Simulation summary

formula	symmetry	case	theory	remark	relative change in the (001) interplanar spacing [%]
Ba2ZrTiO6	P4/mmm, #123	-3% biaxial strain in the (001) plane	PBEsol	-	1.924
Hf3ZrO8	P-42m, #111	-2.4% biaxial strain in the (001) plane	PBEsol	-	1.188
Sn2Si3Ge5	I-4m2, #119	+2.4% biaxial strain in the (001) plane	PBEsol	-	-2.055
CsAg2In2As3	P-4m2, #115	+0.75% biaxial strain in the (001) plane	PBEsol	-	-0.886
Sn3Ge	P-4m2, #115	-0.8% biaxial strain in the (001) plane	PBE	-	0.734
lithium hexafluoroplatinate(IV) (Li2PtF6)	P4_2/mnm, #136	+2% biaxial strain in the (001) plane	PBEsol	-	-1.122
MnFePd3Ni3	P4mm, #99	-0.5% biaxial strain in the (001) plane	PBEsol	-	0.613
RhCuAl2	P4mm, #99	-2% biaxial strain in the (001) plane	PBE	doubtful	1.781
In6GaP5As2	I4mm, #107	+0.8% biaxial strain in the (001) plane	r²SCAN	-	-1.519
TaW6	I4/mmm	+1.5% biaxial strain in the (001) plane	PBE	-	-1.105
Mg2Co3Ni3C2	P-4m2, #115	-3% biaxial strain in the (001) plane	LDA	-	1.870
Ta3W2Cr3N4	P4mm, #99	+2.4% biaxial strain in the (001) plane	PBE	-	-1.447